When intermetallic VW2Pd12 [I4/m] is calculated with PBEsol, the mean density of states in a window of roughly ±0.4 eV centred on EF is 0.803 states/eV per atom and the excess enthalpy over a mechanical mixture of I4/m VPd4 and I4/m WPd4 is -0.573 meV per atom. We ran LDA on ruthenium cobalt silicide (RuCo3Si8) [Fmmm] and found that its mean density of states in a window of roughly ±0.4 eV centred on EF is 0.442 states/eV per atom. When substitutional zirconium on the niobium site (site 1 of 3) in V2Nb3C2N3 [P3m1] (1 out of 12) is calculated with PBEsol, the mean density of states in a window of roughly ±0.4 eV centred on EF is 0.539 states/eV per atom. We ran HSE06 on Au substituting for Ni in Ru3IrNiAl5 [P4mm] (1 in 4) and found that its mean density of states in a window of roughly ±0.4 eV centred on EF is 0.274 states/eV per atom. We ran AM05 on Cs2WOBrCl4 [I4mm] (remark: doubtful: the average over energy may be far from the value at the Fermi level itself, and can even change the other way) and found that its mean density of states in a window of roughly ±0.4 eV centred on EF is 0.296 states/eV per atom. We ran rev-vdW-DF2 on Zr substituting for V in Ti2V2GeSi [P4mm] (1 in 8) and found that its mean density of states in a window of roughly ±0.4 eV centred on EF is 0.661 states/eV per atom. When substitutional germanium on the tin site in NiAs-type SnPt (doped with 6.25% germanium) is calculated with optB88-vdW, the mean density of states in a window of roughly ±0.4 eV centred on EF is 0.368 states/eV per atom. We ran r²SCAN+SOC on TiAu2 [I4/mmm] and found that its mean density of states in a window of roughly ±0.4 eV centred on EF is 0.525 states/eV per atom, its highest spin moment of any atom is 0.429 μB and its maximum absolute local orbital moment is 0.053 μB. We ran PBEsol on substitutional silicon on the gallium site in rock-salt GaTe [Fm-3m] (1 out of 27) (remark: doubtful) and found that its mean density of states in a window of roughly ±0.4 eV centred on EF is 0.461 states/eV per atom. When substitutional titanium on the scandium site (site 2 of 3) in intermetallic Sc5PtAu4 [P4/mmm] (1 out of 20) is calculated with r2SCAN, the mean density of states in a window of roughly ±0.4 eV centred on EF is 0.738 states/eV per atom. We ran r2SCAN on a neutral interstitial hydrogen atom in intermetallic MnGa4Al [I4/mcm] (24 atoms/cell) and found that its mean density of states in a window of roughly ±0.4 eV centred on EF is 0.443 states/eV per atom, its spin polarization around the Fermi energy is -23.59 %, its total magnetization of the cell is 7.574 μB and its highest spin moment of any atom is 2.211 μB. We ran LDA on intermetallic MnCoAl12 [Amm2] and found that its mean density of states in a window of roughly ±0.4 eV centred on EF is 0.347 states/eV per atom. We ran PBEsol on barium bismuth phosphide (Ba5Bi2P) [P-1] and found that its mean density of states in a window of roughly ±0.4 eV centred on EF is 0.621 states/eV per atom. When TaNb2Mo3 [Pmma] is calculated with LDA, the mean density of states in a window of roughly ±0.4 eV centred on EF is 0.749 states/eV per atom. We ran HSE12s on Ti substituting for Zr in Zr2ZnN [R-3m] (1 in 14) and found that its mean density of states in a window of roughly ±0.4 eV centred on EF is 0.368 states/eV per atom. We ran PBEsol on a neutral missing platinum atom (site 2 of 3) in intermetallic ZrPt5Zn4 [P4/mmm] (40 atoms/cell) and found that its mean density of states in a window of roughly ±0.4 eV centred on EF is 0.366 states/eV per atom. We ran r2SCAN on a neutral missing strontium atom in strontium ruthenium gallium nitride (Sr2RuGaN) [P4/mmm] (30 atoms/cell) and found that its mean density of states in a window of roughly ±0.4 eV centred on EF is 0.468 states/eV per atom. We ran LDA on Ni2ZnSn4 [C2/m] and found that its mean density of states in a window of roughly ±0.4 eV centred on EF is 0.391 states/eV per atom. We ran r2SCAN on substitutional vanadium on the ruthenium site in calcium ruthenium oxide (Ca6RuO8) [Fm-3m] (1 out of 4) and found that its mean density of states in a window of roughly ±0.4 eV centred on EF is 0.195 states/eV per atom, its spin polarization around the Fermi energy is -27.88 %, its total magnetization of the cell is 6.441 μB and its highest spin moment of any atom is 1.260 μB. We ran PBEsol on substitutional indium on the zinc site in intermetallic MgTiZn2 [P4/mmm] (1 out of 16) and found that its mean density of states in a window of roughly ±0.4 eV centred on EF is 0.578 states/eV per atom. When substitutional chlorine on the selenium site (site 4 of 4) in CrTa2Se4Te2 [P3m1] (doped with 25% chlorine) is calculated with SCAN+rVV10 (remark: not the ground state; doubtful), the mean density of states in a window of roughly ±0.4 eV centred on EF is 0.426 states/eV per atom. We ran vdW-DF3-opt1 on Hf4MoGe3 [C2/c] and found that its mean density of states in a window of roughly ±0.4 eV centred on EF is 0.564 states/eV per atom. When substitutional hafnium on the uranium site in uranium tungsten boride (UWB4) [Cmmm] (1 out of 4) is calculated with r2SCAN, the mean density of states in a window of roughly ±0.4 eV centred on EF is 0.438 states/eV per atom, the spin polarization around the Fermi energy is 22.76 % and the highest spin moment of any atom is 1.713 μB. When Ag substituting for V in VPd3 [Pm-3m] (1 in 8) is calculated with HISS (remark: doubtful: the cells may be in different spin or electronic states, so their differences needn't come from the stated change), the mean density of states in a window of roughly ±0.4 eV centred on EF is 0.491 states/eV per atom, the spin polarization around the Fermi energy is -20.78 % and the total magnetization of the cell is 18.25 μB. When a neutral Ca interstitial in Ca2MgZn3 [R-3m] (24-atom cell) is calculated with HSEsol, the mean density of states in a window of roughly ±0.4 eV centred on EF is 0.418 states/eV per atom. When substitutional copper on the aluminum site (next to 1 C and 3 N) in Al8C3N4 [R-3m] (1 out of 24) is calculated with PBEsol, the mean density of states in a window of roughly ±0.4 eV centred on EF is 0.202 states/eV per atom, the spin polarization around the Fermi energy is -18.44 %, the total magnetization of the cell is 1.489 μB and the highest spin moment of any atom is 0.408 μB. We ran r2SCAN on HfPd9Zn2 [P4/mmm] and found that its mean density of states in a window of roughly ±0.4 eV centred on EF is 0.768 states/eV per atom. When substitutional platinum on the iridium site (next to 4 Ir and 4 Ni) in intermetallic La2Ir5Ni5 [Pmmm] (1 out of 10) is calculated with HSE06, the mean density of states in a window of roughly ±0.4 eV centred on EF is 0.550 states/eV per atom. We ran optB86b-vdW on substitutional tin on the niobium site in niobium carbide (Nb2C) [P-3m1] (1 out of 18) and found that its mean density of states in a window of roughly ±0.4 eV centred on EF is 0.464 states/eV per atom. We ran LDA on infinite-layer CuCaO2 and found that its mean density of states in a window of roughly ±0.4 eV centred on EF is 0.182 states/eV per atom. When substitutional phosphorus on the carbon site in ordered Ta2Ga0.5Al0.5C [P-6m2] (1 out of 8) is calculated with SOGGA, the mean density of states in a window of roughly ±0.4 eV centred on EF is 0.376 states/eV per atom. When a neutral missing zinc atom (site 3 of 4) in intermetallic Mg3Zn8Sn [P3m1] (36 atoms/cell) is calculated with HSE06, the mean density of states in a window of roughly ±0.4 eV centred on EF is 0.278 states/eV per atom.